First-principles data

Al₃Ru₂ [I4/mmm], V_Ru–C complex, C coordinated by 4 Ru and 1 Al, one Al displaced from its lattice site onto the Ru sublattice; RPBE on rescaled r²SCAN geometries (remark: not checked against measurements); interstitial C–vacancy binding energy without zero-point correction (positive = attractive) 0.42 eV; C–vacancy binding energy (relative to interstitial C, positive for attraction, with r2SCAN ZPE correction) 0.44 eV